HSEsol run on monoclinic ZnPdMg3 [C2/m], (110) slab, 8.7 Å thick film (remark: doubtful) finished: DOS within ~0.2 eV of E_F = 0.299 states/eV per atom
PBEsol+DMFT run on MnCo4Al5 [P4/mmm], (110) surface, 4.0 Å film finished: maximum long-time d-shell magnetic moment in the paramagnetic phase = 3.124 Bohr magnetons, max. d-shell μ_inst = 3.359 Bohr magnetons
rev-vdW-DF2 run on Y6SiTe3S2 [C2/m], (100) surface, 10.0 Å film finished: calculated E_g = 0.00 eV
PET-MAD-S 1.6 (machine-learned potential) run on monoclinic ZnTi8Sb2 [C2/m], (100) slab, 13.5 Å thick film finished: E_surf = 1.46 J/m^2